compound, functional, remark, result
Al₀.₆Mg₀.₄O₀.₉₅N₀.₂₄/4H-SiC, dielectric-dependent PBE0, a learned potential made the glass, computed insulator band gap 5.284 eV
hexagonal CdSe(11-20) on top of rhombohedral MgAl₂Se₄(0001), r2SCAN+rVV10 with HSE06 band edges, -, valence band offset ΔEv (positive if lower in the substrate) -0.52 eV; conduction band offset ΔEc (positive if lower in the substrate) -1.02 eV
InSe on WS2, r2SCAN+rVV10, -, binding energy Eb 14.38 meV Å⁻²; interfacial distance 3.469 Å; interfacial dipole step ΔV 0.023 eV
Pb₃Ta deposited on SiO₂, r²SCAN, a learned potential made the glass, effective metal work function 3.998 eV; electrode work function (WF) after interface cleavage 3.906 eV; unrelaxed Wad 0.067 J m-2
cubic MgAl₂O₄(100) on top of tetragonal HfO₂(001), r2SCAN+rVV10 with HSE06 band edges, -, valence band offset ΔEv (positive if lower in the substrate) -1.01 eV; conduction band offset ΔEc (positive if lower in the substrate) -0.04 eV
antimonene/InSe van der Waals heterostructure, r2SCAN+rVV10, -, binding energy Eb 11.35 meV Å⁻²; interfacial distance 3.709 Å; interfacial dipole step ΔV -0.078 eV
Zr(0001) on NbB(010) (CrB structure), r2SCAN+rVV10, -, separation work 4.34 J m-2; work of adhesion (lesser of the work of separation and twice the metal surface energy) 3.90 J m-2; wetting angle θ 0 deg; film–substrate separation 2.17 Å
In₀.₆₂₅Al₀.₃₇₅As₀.₆₈₇₅P₀.₃₁₂₅–InₓGa₁₋ₓP (x = 0.8125) heterointerface grown on InP(001), HSE06 + SOC, -, conduction band offset ΔEc (positive if lower in the first layer) -0.120 eV; valence band offset ΔEv (positive if lower in the second layer) 0.083 eV; computed energy gap of the first layer 1.405 eV; computed energy gap of the second layer 1.368 eV
"Ta₅Si₃ contact on Si(001), with interfacial Pt", r2SCAN with HSE06 band edges, this method failed its lab check, φBn 0.60 eV; φBp 0.52 eV
orthorhombic KAuO₂(011) on top of tetragonal NiF₂(110), r2SCAN+rVV10 with HSE06 band edges, -, valence band offset ΔEv (positive if lower in the substrate) 1.15 eV; conduction band offset ΔEc (positive if lower in the substrate) -1.94 eV
"P-4m2 InGaAs2(001) [zincblende (100)] on F-43m CdSe(100), fit 4", r2SCAN+rVV10 with dielectric-dependent hybrid r2SCAN band edges, not checked against measurements, valence band offset ΔEv (positive if lower in the substrate) 0.81 eV; conduction band offset ΔEc (positive if lower in the substrate) -0.36 eV
Cu(001) on MgB-terminated MgB₂(10−14), r2SCAN+rVV10, -, separation work 2.58 J m-2; work of adhesion (lesser of the work of separation and twice the metal surface energy) 2.58 J m-2; wetting angle θ 74 deg; film–substrate separation 1.43 Å
hexagonal NiSb(10-11)/monoclinic SrGa₄O₇(110) interface, r2SCAN+rVV10, -, d_min (film–substrate) 1.83 Å; interface dipole barrier 0.55 eV
ilmenite-type CaSnO₃(10-14)/tetragonal InGaSb₂(100) [zincblende (110)] interface, r2SCAN+rVV10, -, ideal work of separation (W_sep) 0.53 J m-2; d_min (film–substrate) 1.92 Å; interface dipole barrier -0.23 eV
TiN contact on InGaAs₂(110), r²SCAN, -, specific interfacial energy 1.87 J m-2
MAX-phase Zr₂InN(0001)/orthorhombic Bi₂TeO₅(100), r2SCAN+rVV10 with HSE06 band edges, this method failed a lab check: a barrier's change between two metals on one substrate, φBn 1.68 eV; φBp 1.40 eV
F-43m AlSb(110) on I-42m Cu2ZnGeSe4(101), r2SCAN+rVV10, -, ideal work of separation (W_sep) 0.88 J m-2; d_min (film–substrate) 2.41 Å; interface dipole barrier -0.33 eV
crystalline Zr₃NbC₄ deposited on ZrO₂, r²SCAN, a learned potential made the glass, electrode work function (WF) after interface cleavage 3.313 eV; unrelaxed Wad 1.946 J m-2
tetragonal Dy₂O₂Te(103)/cubic GaAs(110) interface, r2SCAN+rVV10, -, ideal work of separation (W_sep) 0.64 J m-2; d_min (film–substrate) 2.02 Å; interface dipole barrier -0.67 eV
fcc Pd(110)/pyrochlore La₂Zr₂O₇(110) interface, r2SCAN+rVV10, -, d_min (film–substrate) 2.02 Å; interface dipole barrier 1.36 eV
monoclinic SrGeO₃(10-1) on top of monoclinic NdCuS₂(001), r2SCAN+rVV10 with HSE06 band edges, 4f levels left out, valence band offset ΔEv (positive if lower in the substrate) -3.12 eV; conduction band offset ΔEc (positive if lower in the substrate) 0.08 eV
Re₂P contact on InGaP₂(001), r²SCAN, -, specific interfacial energy 1.30 J m-2
tetragonal ThOTe(001)/tetragonal ThOS(001) interface, r2SCAN+rVV10, -, ideal work of separation (W_sep) 0.67 J m-2; d_min (film–substrate) 3.39 Å; interface dipole barrier -0.33 eV
ScSb contact on Ge(111), r2SCAN with HSE06 band edges, this method failed its lab check, φBn -0.06 eV; φBp 0.71 eV
WS₂/Sb₂Te₃ van der Waals heterostructure, r2SCAN+rVV10 with HSE06 band edges, this method failed a lab check: barrier for holes, valence band offset ΔEv (positive if lower in the top layer) 0.650 eV
SiO₂(101) [P4₁2₁2]/hexagonal Co(0001) interface, r2SCAN+rVV10, this method missed its lab check, out-of-plane static dielectric constant of the film 4.05
cubic MgAg(110)/monoclinic V₂O₅(001), r2SCAN+rVV10 with HSE06 band edges, this method failed a lab check: a barrier's change between two metals on one substrate, φBn 0.29 eV; φBp 2.54 eV
Fm-3m TiC(100) on P-3m1 CaCd2P2(0001), r2SCAN+rVV10, -, d_min (film–substrate) 2.41 Å; interface dipole barrier 0.42 eV
In(101) on NaF(001), r2SCAN+rVV10, -, film–substrate separation 2.95 Å
"Hf₂Si contact on Si(110), with interfacial Al", r2SCAN with HSE06 band edges, this method failed its lab check, φBn 0.42 eV; φBp 0.70 eV
Ta(110) on tetragonal zirconia-structured ZrO₂(001), r2SCAN+rVV10 with HSE06 band edges, -, φBn 1.09 eV
β-AlGaO₃–β-(AlₓIn₁₋ₓ)₂O₃ (x = 0.75) heterointerface grown on β-AlGaO₃(010), a dielectric-dependent hybrid + SOC, -, conduction band offset ΔEc (positive if lower in the first layer) -0.433 eV; computed energy gap of the first layer 6.405 eV; computed energy gap of the second layer 6.210 eV